crystal  case  method  remark  XPS chemical shift of Al 2p3/2 relative to aluminum bonded to 3 C in gaseous triethylaluminum (TEA) [eV]  initial-state part of the Al 2p3/2 shift (relative to Al bonded to 3 C in gaseous AlEt3) [eV]  final-state (screening) part of the Al 2p3/2 shift (relative to Al bonded to 3 C in gaseous AlEt3) [eV]
amorphous SiO2 with 4.1 OH per nm²  Al atom (bonded to 3 C, and to O of the surface) of intact adsorbed AlEt3, coverage 0.69 per nm²  r2SCAN ΔSCF on r2SCAN+rVV10 geometries  not checked against measurements; one small patch, and a learned potential made the glass; the surface is metastable, as it has a lower form; at best metastable, as a reacted form is lower  -1.21  -0.42  -0.79